{"formula": "Mn-Pd-Co compound MnPdCo6", "sg": "P-6m2", "xc": "PET-OMat-S (machine-learned potential)", "volume [Å³/atom]": 11.7}
{"formula": "LaScGa2", "sg": "Fm-3m", "case": "(110) surface, 12.5 Å film", "xc": "r2SCAN meta-GGA", "DOS within ~0.2 eV of EF [states/eV per atom]": 0.662}